DFT results

Fe2CoPd3 (space group P4/mmm), (110) surface, 11.2 Å film | r2SCAN | surface energy γ: 1.89 J/m2